DFT results

HfO2:Y (Pca2₁, 6.25% cation-site substitution, 1.56% of O sites vacant for charge balance), (001) film at +2% biaxial strain, one quasi-random Hf30Y2O63 cell, uniform polarization reversal with oxygen crossing the cation planes, through Pbcm / r2SCAN+rVV10 / volume per cation site (at the transition state): 33.35 Å³ / theoretical band gap (at the transition state): 3.58 eV